{"formula": "trigonal B₃InP₄", "sg": "P3m1", "xc": "r2SCAN+rVV10", "cell length a [Å]": 3.136, "c-axis lattice parameter [Å]": 13.88, "mass density [g cm⁻³]": 3.809, "⟨d_NN⟩ [Å]": 2.024}
{"formula": "trigonal AsBaBiO₆", "sg": "P312", "xc": "r2SCAN", "cell length a [Å]": 5.286, "c-axis lattice parameter [Å]": 5.776, "mass density [g cm⁻³]": 6.144, "⟨d_NN⟩ [Å]": 1.979}